Computed values

Formula & Space group & Method & Remark & Result \\
\hline
TiZnGa & P63/mmc & PET-MAD-S 1.6 (machine-learned potential) & - & isotropic shear modulus μ (Hill approximation) 63.87 GPa; polycrystalline Young's modulus (Hill) 158.3 GPa; c11 199.3 GPa; c12 60.80 GPa; c13 66.99 GPa; c33 134.2 GPa \\
SrBa2NSb & No. 123 & PET-OMat-S (machine-learned potential) & - & isotropic shear modulus μ (Hill approximation) 28.96 GPa; polycrystalline Young's modulus (Hill) 70.14 GPa; c11 81.01 GPa; c12 15.61 GPa; c13 22.11 GPa; c33 82.46 GPa \\
Ca6SnSiO2 & Pmma & SevenNet-l3i5+D3(BJ) (machine-learned potential) & - & isotropic shear modulus μ (Hill approximation) 39.70 GPa; polycrystalline Young's modulus (Hill) 100.7 GPa; Γ-point frequency of the computational cell's topmost phonon branch 361.6 cm⁻¹; Poisson's ratio ν_H in the Hill approximation 0.268; longitudinal sound velocity v_l (polycrystalline) 6.166 km s⁻¹; isotropic aggregate V_S 3.471 km s⁻¹ \\
Nb2FeNiSn2 & No. 122 & HSE06 & - & isotropic shear modulus μ (Hill approximation) 83.91 GPa; polycrystalline Young's modulus (Hill) 216.4 GPa; c11 315.3 GPa; c12 98.56 GPa; c13 98.88 GPa; c33 319.1 GPa \\
Mg2PdAu6 & No. 12 & EAM (force field) & - & isotropic shear modulus μ (Hill approximation) 24.73 GPa; polycrystalline Young's modulus (Hill) 69.22 GPa; Poisson's ratio ν_H in the Hill approximation 0.400; longitudinal sound velocity v_l (polycrystalline) 3.236 km s⁻¹; isotropic aggregate V_S 1.323 km s⁻¹; elastic Debye temperature θ_D 171.9 K \\
PdAu3In & No. 63 & MACE-MPA-0 (machine-learned potential) & - & isotropic shear modulus μ (Hill approximation) 22.99 GPa; polycrystalline Young's modulus (Hill) 64.68 GPa; Poisson's ratio ν_H in the Hill approximation 0.406; longitudinal sound velocity v_l (polycrystalline) 3.132 km s⁻¹; isotropic aggregate V_S 1.243 km s⁻¹; elastic Debye temperature θ_D 159.6 K \\
Rb4CdZnSn2 & No. 12 & PBEsol & - & isotropic shear modulus μ (Hill approximation) 6.72 GPa; polycrystalline Young's modulus (Hill) 17.32 GPa; Poisson's ratio ν_H in the Hill approximation 0.289 \\
Zr3TiVN5 & No. 44 & MACE-MPA-0 (machine-learned potential) & not the ground state & isotropic shear modulus μ (Hill approximation) 117.3 GPa; polycrystalline Young's modulus (Hill) 302.1 GPa; Poisson's ratio ν_H in the Hill approximation 0.287; longitudinal sound velocity v_l (polycrystalline) 7.742 km s⁻¹; isotropic aggregate V_S 4.230 km s⁻¹; elastic Debye temperature θ_D 627.6 K \\
SrPdO3 & No. 63 & PBEsol & - & isotropic shear modulus μ (Hill approximation) 72.07 GPa; polycrystalline Young's modulus (Hill) 186.3 GPa; Γ-point frequency of the computational cell's topmost phonon branch 580.8 cm⁻¹; Poisson's ratio ν_H in the Hill approximation 0.293; longitudinal sound velocity v_l (polycrystalline) 6.093 km s⁻¹; isotropic aggregate V_S 3.299 km s⁻¹ \\
Ni5Pd3Au6Al2 & C2 & PET-OMat-S (machine-learned potential) & - & isotropic shear modulus μ (Hill approximation) 39.23 GPa; polycrystalline Young's modulus (Hill) 108.7 GPa; Γ-point frequency of the computational cell's topmost phonon branch 263.9 cm⁻¹; formation energy referenced to the I4/mmm phases of Pd4Au3Al and Ni4Au3Al 22.44 meV/atom; Poisson's ratio ν_H in the Hill approximation 0.385; longitudinal sound velocity v_l (polycrystalline) 4.001 km s⁻¹ \\
Hg2AlIn7Sb8Te2 & No. 6 & PET-OMAD-S (machine-learned potential) & - & isotropic shear modulus μ (Hill approximation) 19.24 GPa; polycrystalline Young's modulus (Hill) 50.00 GPa; Γ-point frequency of the computational cell's topmost phonon branch 290.0 cm⁻¹; formation energy referenced to the R3m phases of HgIn4Sb4Te and HgAl4Sb4Te 4.397 meV/atom; Poisson's ratio ν_H in the Hill approximation 0.299; longitudinal sound velocity v_l (polycrystalline) 3.345 km s⁻¹ \\
Fe4CoNi11 & No. 123 & PET-OMat-S (machine-learned potential) & - & isotropic shear modulus μ (Hill approximation) 95.16 GPa; polycrystalline Young's modulus (Hill) 238.8 GPa; c11 234.9 GPa; c12 130.7 GPa; c13 121.4 GPa; c33 243.0 GPa \\
CsRbLi2Cd2Te4 & No. 21 & PET-OMat-S (machine-learned potential) & - & isotropic shear modulus μ (Hill approximation) 8.74 GPa; polycrystalline Young's modulus (Hill) 22.46 GPa; Γ-point frequency of the computational cell's topmost phonon branch 268.7 cm⁻¹; formation energy referenced to the I-4m2 phases of CsLiCdTe2 and RbLiCdTe2 1.215 meV/atom; Poisson's ratio ν_H in the Hill approximation 0.284; longitudinal sound velocity v_l (polycrystalline) 2.495 km s⁻¹ \\
RuCo7Ni4 & No. 156 & MACE-MPA-0 (machine-learned potential) & - & isotropic shear modulus μ (Hill approximation) 100.0 GPa; polycrystalline Young's modulus (Hill) 258.5 GPa; c11 361.0 GPa; c12 162.1 GPa; c13 107.9 GPa; c33 391.5 GPa \\
BaTa2O6 & No. 12 & MACE-MPA-0 (machine-learned potential) & - & isotropic shear modulus μ (Hill approximation) 43.86 GPa; polycrystalline Young's modulus (Hill) 112.5 GPa; Poisson's ratio ν_H in the Hill approximation 0.282; longitudinal sound velocity v_l (polycrystalline) 4.612 km s⁻¹; isotropic aggregate V_S 2.539 km s⁻¹; elastic Debye temperature θ_D 333.4 K \\
Rb3KIn4Sb4H4 & R3m & PET-OMat-S (machine-learned potential) & - & isotropic shear modulus μ (Hill approximation) 10.46 GPa; polycrystalline Young's modulus (Hill) 26.72 GPa; c11 46.41 GPa; c12 17.17 GPa; c13 8.25 GPa; c33 28.24 GPa \\